Computed values

crystal & case & functional & remark & result \\
\hline
the reaction cyclo[CCHCH(O)CHCHCH]* → CHCHCHCCHCHO* on Ir(111) & - & RPBE//rev-vdW-DF2 & - & activation barrier from the adsorbed reactant 0.96 eV \\
oxygen vacancy in amorphous indium–gallium–zinc oxide (In:Ga:Zn atomic ratio 3:1:2) & site mean & DD-PBE0 & a learned potential made the glass; not checked against measurements & lowest single-hop barrier (charge +2, the vacancy moves) 0.62 eV \\